DFT results

According to rev-vdW-DF2, the reaction Ti(N(CH3)2)3Cp(g) + 25/8 SiH2I2(g) → TiSi(s) + SiI4(g) + 3 CH3NCH2(g) + 5/2 C2H4(g) + 9/8 SiI2(g) + 17/8 H2(g) (remark: this method missed its lab check, putting depositions too far uphill) has an electronic energy of reaction of 5.50 eV, a ΔG_rxn (200 °C, each gas at 1 bar) of 1.24 eV, a ΔG_rxn (300 °C, each gas at 1 bar) of 0.42 eV and a ΔG_rxn (400 °C, each gas at 1 bar) of -0.39 eV.